With r²SCAN, we obtain for a Zn atom (bonded to 4 O; 3.24 Å from the defect) at an O vacancy holding one H (charge -1; as H on metal; the missing O was bonded to 2 Ga and 1 Zn; nearest metals Ga at 1.6 Å, Zn at 1.6 Å, Ga at 1.9 Å, Zn at 3.6 Å and Ga at 3.8 Å) in amorphous InGaZnO4 (remark: not checked against measurements; a learned potential made the glass; metals trap two of the electrons, and in HSE06 such forms are almost never as stable as charge +1; includes a lasting rearrangement of the glass; without the cell's charged background, about 0.2 eV higher per unit of positive charge; with the core hole its sign may differ) an initial-state chemical shift of the Zn 1s binding energy from its mean in the defect-free film of 0.06 eV and a Zn 1s binding energy shift without final-state effects, relative to the same atom in the absence of the defect of 0.17 eV.